First-principles data

Q: What does PBE+D3(BJ) give for a two-dimensional crystal of trigonal GeSe2 [P-3m1, no. 164] (2 layers)?
A: The mean distance to the nearest neighbour is 2.572 Å, the height between the outermost atoms is 8.992 Å and the mean spacing of the layers is 5.951 Å.

Task: estimate the PBEsol result for the (10-11) hcp Y surface (8.2 Å film).
Answer: mean distance to the nearest neighbour 3.396 Å, distance between the film's outermost nuclei 5.634 Å and shortest distance between two atoms 3.382 Å

Q: What does LDA give for the (11-20) rhombohedral NaLuS2 surface [R-3m, no. 166] (7.6 Å film)?
A: The mean distance to the nearest neighbour is 2.577 Å, the distance between the film's outermost nuclei is 5.883 Å and the shortest distance between two atoms is 2.491 Å.

Q: What does PBEsol give for the (100) tetragonal CaCoNiP2 surface [I-4m2, no. 119] (5.7 Å film)?
A: The mean distance to the nearest neighbour is 2.312 Å, the distance between the film's outermost nuclei is 4.101 Å and the shortest distance between two atoms is 2.137 Å.

Q: What does PBE give for the (001) FeB-type TiSi surface (5.0 Å film)?
A: The mean distance to the nearest neighbour is 2.472 Å, the distance between the film's outermost nuclei is 4.351 Å and the shortest distance between two atoms is 2.386 Å.

Task: estimate the PBEsol result for the (001) columbite TiO2 surface (4.9 Å film).
Answer: mean distance to the nearest neighbour 1.802 Å, distance between the film's outermost nuclei 3.975 Å and shortest distance between two atoms 1.796 Å

Q: What does r2SCAN give for the (11-20) trigonal Ga2AlAsSb2 surface [P3m1, no. 156] (4.2 Å film)?
A: The mean distance to the nearest neighbour is 2.507 Å, the distance between the film's outermost nuclei is 2.888 Å and the shortest distance between two atoms is 2.394 Å.

Task: estimate the r2SCAN result for the (101) surface of Zr2Rh [I4/mcm] (4.2 Å film).
Answer: mean distance to the nearest neighbour 2.553 Å, distance between the film's outermost nuclei 2.559 Å and shortest distance between two atoms 2.487 Å